Calculated properties

compound; symmetry; system; functional; work function φ [eV]
VW2Si6; C222; (001) surface, 12.9 Å film; r2SCAN+SOC; 4.30